Simulation summary

Y2PICl2 (Pmmm), in the Y2PBrCl2 lattice by PBEsol → avg. NN distance rNN 2.708 Å, avg. NN distance at the I site (2 neighbors) 2.694 Å